orthorhombic CdSrK$_2$Sb$_2$ (Pmc2$_1$, #26) was studied in HSE06 hybrid DFT, where its computed VBM–CBM gap equals 0.86 eV.